At the r²SCAN+rVV10 level, a Cl atom (bonded to 3 Ru of the surface; one of 2 alike) of the adsorbed product of the step SiH2Cl* → SiH2* + Cl* (earlier: SiH2Cl2 dissociates at its bond to Cl) on uncovered (0001) face of ruthenium (coverage 0.99 per nm²) (remark: two H had left the Si atom beforehand, which the equation doesn't show; the product may have lower forms) shows a shortest Cl(adsorbate)–Ru(surface) bond length of 2.45 Å, a maximum Cl–Ru bond distance to the substrate of 2.52 Å and a height along the surface normal, measured from the adsorbate-free slab's topmost heavy atom of 1.9 Å.